Calculations on a (010)-oriented Sn₅InPt₃ surface (No. 44) with r2SCAN yield a surface energy of 0.71 J/m^2. With r2SCAN, we obtain for GaAuMg (No. 189) a calculated density of 9.11 g/cm^3, an energy relative to the most stable decomposition products of -34 meV per atom, a cohesion energy of 3.10 eV/atom and a density of states at the Fermi energy of 0.27 per eV per atom. Calculations on Ir3O8 (R-3) with r2SCAN yield a shear modulus of 116 GPa and a Young's modulus of 275 GPa. Calculations on Tl2ScSbSe4 (R-3m) with a fit to the RPA's screening (on r2SCAN's bands) yield a screening wave vector of 1.19 Å⁻¹. With r2SCAN, we obtain for the (201) surface of Cu15Sc7Ir8O30 (C2/m) (remark: may be polar) a surface energy of 1.53 J/m^2. With derived from HSE06, and from the study of self-trapping (r2SCAN, with the carrier's self-interaction removed), with any spin-orbit correction, we obtain for CaZn(NH2)2F2 (Cmcm) a calculated separation of the self-trapped hole level from the CBM (any SOC correction included in the gap) of 2.67 eV. Calculations on ZnRhLi₂ (No. 216) with r2SCAN yield a net magnetization of 0.00 μ_B/atom. With r2SCAN, we obtain for HfMn₂O₇ (No. 205) a calculated density of 3.93 g/cm^3, an energy relative to the most stable decomposition products of 264 meV per atom and a cohesion energy of 5.36 eV/atom. With r2SCAN+rVV10, we obtain for Sc₆GeTe₅ (No. 12) a calculated density of 5.52 g/cm^3, an energy relative to the most stable decomposition products of 11 meV per atom, a cohesion energy of 4.80 eV/atom and a density of states at the Fermi energy of 0.61 per eV per atom. With r2SCAN, we obtain for Ni3CoO6 (Ia-3) a shear modulus of 104 GPa and a Young's modulus of 270 GPa. Calculations on Zn₃Ge₇P₆ (No. 111) with r2SCAN yield a net magnetization of 0.00 μ_B/atom. With r2SCAN+rVV10, we obtain for SrPtO3 (Pnma) a net magnetization of 0.00 μ_B/atom.